Simulation summary

| crystal | case | theory | remark | tensile surface stress along the 7.33 Å in-plane lattice vector (compression negative) [N/m] | surface stress component perpendicular to the 7.33 Å axis (positive in tension) [N/m] | magnitude of the surface stress fxy (x along the 7.33 Å cell edge) [N/m] |
|---|---|---|---|---|---|---|
| slab model of the monoclinic ZrO2 (111) surface (P21/c, free-standing, 5 cation layers) | 1 H2O adsorbed on each surface per 49 Å² cell | r2SCAN+rVV10 | not checked against measurements | 4.09 | 1.22 | 0.75 |